{"formula": "BaGe3Sr", "sg": "Cmcm, orthorhombic", "case": "(100) slab, slab thickness = 9.7 Å", "xc": "PET-OMAD-S (machine-learned potential)", "surface formation energy [J/m²]": 0.7}
{"formula": "Mg3Pd12Al", "sg": "P4/mmm", "case": "neutral Mg-on-Pd antisite (site 5 of 5), 32-atom cell, from the pure elements", "xc": "PET-OMat-S (machine-learned potential)", "formation enthalpy [eV]": -1.0}
{"formula": "Al4Au7Hf4Pt", "sg": "Imm2, orthorhombic", "case": "middle pair", "xc": "DFT (PBEsol)", "remark": "doubtful", "pairwise interaction energy ΔE_int (positive = repulsive) [eV]": 0.174}
{"formula": "Co2FeNi2", "sg": "R-3m, rhombohedral", "case": "(10-11) slab, slab thickness = 8.5 Å", "xc": "DFT (r2SCAN)", "electronic density of states near the Fermi level (within about 0.2 eV) [states/eV per atom]": 0.951, "spin polarization ratio near the Fermi energy [%]": -69.76, "maximum site-projected spin moment [Bohr magnetons]": 3.092}
{"formula": "Ni4P2Sr", "sg": "P42/mnm, tetragonal", "case": "(001) slab, slab thickness = 3.5 Å", "xc": "vdW-DF-cx", "calculated energy gap [eV]": 0.0}
{"formula": "ordered Ge1.5Si3.5C", "sg": "P3m1, trigonal", "xc": "HISS", "electronic density of states near the Fermi level (within about 0.4 eV) [states/eV per atom]": 0.031}
{"formula": "CoGe2In3Sc3", "sg": "P-62m, hexagonal", "xc": "DFT (r2SCAN)", "enthalpy of formation [eV atom⁻¹]": -0.5}
{"formula": "Ag5MgY2", "sg": "I4/mmm, tetragonal", "xc": "DFT (r2SCAN)", "electronic density of states near the Fermi level (within about 0.4 eV) [states/eV per atom]": 0.501}
{"formula": "AgCuNb2O6", "sg": "P21, monoclinic", "xc": "SevenNet-0 (machine-learned potential)", "frequency of the highest optical mode at Γ in the computed cell [1/cm]": 840.9, "E_mix (ref. CuNbO3 and AgNbO3, both P21/c) [meV/atom]": 21.86}
{"formula": "1T-S2Ta", "case": "Ti(Ta), 1 in every 9 substituted", "xc": "HSE06+D3(BJ)", "electronic density of states near the Fermi level (within about 0.4 eV) [states/eV per atom]": 0.342}
{"formula": "ScIn3Ga4O12", "sg": "C2/m", "xc": "hybrid DFT (HSE06)", "calculated energy gap [eV]": 3.7}
{"formula": "Cl3Li2Tl", "case": "(010)-oriented film, around 8 Å in thickness, indices relative to the ordered structure's axes, outermost Tl exchanged for In", "xc": "DFT-LDA", "valence band maximum below the vacuum level [eV]": 6.4}
{"formula": "O4PtRu", "sg": "P21/c, monoclinic", "case": "(010) slab, slab thickness = 4.5 Å", "xc": "TM", "remark": "doubtful: it includes the strain energy of another functional's geometry", "surface formation energy [J/m²]": 1.7}
{"formula": "Ga2Al4N3As3", "sg": "P3m1", "case": "Hg substituting for Al (next to 4 As), 1 in 12", "xc": "DFT (PBEsol)", "electronic density of states near the Fermi level (within about 0.4 eV) [states/eV per atom]": 0.152}
{"formula": "Sc8CAs3S3", "sg": "R-3m", "case": "Ge substituting for As, 1 in 6", "xc": "DFT (r2SCAN)", "lattice parameter along the a axis [Å]": 7.429, "c-axis length [Å]": 18.45, "average of the 6 shortest interatomic distances from the doping site [Å]": 2.652, "atomic volume change ΔΩ/Ω_0 [%]": 0.300}
{"formula": "AlNi4Zn", "sg": "C2/m, monoclinic", "case": "(100) slab, slab thickness = 7.6 Å", "xc": "hybrid DFT (HSE06)", "electronic density of states near the Fermi level (within about 0.2 eV) [states/eV per atom]": 0.612}
{"formula": "Al2La3Mg", "sg": "P-3m1, trigonal", "case": "Vac(La)^{×} (next to 4 Al and 4 Mg), relative to the pure elements, supercell of 48 atoms", "xc": "r²SCAN+D3(BJ)", "formation enthalpy [eV]": 1.4}
{"formula": "CGeSi6", "sg": "R3m, rhombohedral", "case": "Ga(Ge), 1 in every 4 substituted", "xc": "hybrid DFT (HSE06)", "electronic density of states near the Fermi level (within about 0.4 eV) [states/eV per atom]": 0.103}
{"formula": "ordered Sn0.5Ge0.5Se0.5Te0.5", "sg": "Cc, monoclinic", "case": "In(Sn), 1 in every 8 substituted", "xc": "DFT (PBEsol)", "lattice parameter along the a axis [Å]": 8.620, "b [Å]": 8.390, "c-axis length [Å]": 7.337, "average of the 6 shortest interatomic distances from the doping site [Å]": 3.035, "atomic volume change ΔΩ/Ω_0 [%]": -0.444}
{"formula": "Co2Si2Zr", "sg": "I4/mmm, tetragonal", "case": "Sr(Zr), 1 in every 5 substituted", "xc": "DFT-LDA", "electronic density of states near the Fermi level (within about 0.4 eV) [states/eV per atom]": 0.615}
{"formula": "BiF2O2Y", "sg": "P-4m2, tetragonal", "case": "Vac(Y)^{×}, relative to the pure elements, supercell of 24 atoms", "xc": "hybrid DFT (HSE06)", "remark": "doubtful: it includes the strain energy of another functional's geometry", "formation enthalpy [eV]": 10.6}
{"formula": "CeFe2P2", "sg": "I4/mmm, tetragonal", "case": "(100) slab, slab thickness = 3.8 Å", "xc": "hybrid DFT (HSE06)", "remark": "doubtful", "electronic density of states near the Fermi level (within about 0.2 eV) [states/eV per atom]": 0.350}
{"formula": "TiV5", "sg": "Cmmm, orthorhombic", "case": "(100) slab, slab thickness = 6.5 Å", "xc": "hybrid DFT (HSE06)", "electronic density of states near the Fermi level (within about 0.2 eV) [states/eV per atom]": 0.995}
{"formula": "Co3CuTaTi", "sg": "R3m, rhombohedral", "case": "Hf(Ti), 1 in every 4 substituted", "xc": "DFT (PBEsol)", "electronic density of states near the Fermi level (within about 0.4 eV) [states/eV per atom]": 1.311}
{"formula": "C3PbSi2", "sg": "P3m1, trigonal", "case": "Vac(C)^{×} (site 3 of 6), cell size N_atoms = 36", "xc": "DFT (r2SCAN)", "greatest distance moved by any host atom [Å]": 0.167}
{"formula": "W4STe7", "sg": "P3m1", "case": "As substituting for Te (site 1 of 7), 1 in 28", "xc": "vdW-DF2", "remark": "doubtful: it includes the strain energy of another functional's geometry", "substitution energy [eV]": 0.5}
{"formula": "BaRh2Zn2", "sg": "I4/mmm, tetragonal", "case": "Cs(Ba), 1 in every 5 substituted", "xc": "DFT (PBEsol)", "substitution energy [eV]": 2.7}
{"formula": "C6Ta2V3W", "sg": "C2/m, monoclinic", "case": "Va(V)^{×} (site 1 of 2), relative to the pure elements, supercell of 24 atoms", "xc": "r²SCAN+SOC", "formation enthalpy [eV]": 4.3}
{"formula": "Mg3Sr4", "sg": "Cmmm, orthorhombic", "xc": "optB88-vdW", "electronic density of states near the Fermi level (within about 0.4 eV) [states/eV per atom]": 1.095}
{"formula": "Cu2InLaO4", "sg": "P-3m1, trigonal", "case": "(11-20) slab, slab thickness = 9.0 Å", "xc": "DFT (r2SCAN)", "EA [eV]": 3.2}
{"formula": "Co3FeGe", "sg": "Cmcm, orthorhombic", "xc": "MS-B86bl", "electronic density of states near the Fermi level (within about 0.2 eV) [states/eV per atom]": 0.461, "spin polarization ratio near the Fermi energy [%]": -18.39, "maximum site-projected spin moment [Bohr magnetons]": 2.880}
{"formula": "Hg3MgS6Zn2", "sg": "Cm, monoclinic", "case": "Vac(S)^{×} (next to 3 Hg and 1 Zn), cell size N_atoms = 36", "xc": "GW (G₀W₀@r²SCAN)", "calculated widest gap in the density of states around E_F [eV]": 2.040, "calculated HOMO-LUMO gap [eV]": 2.040}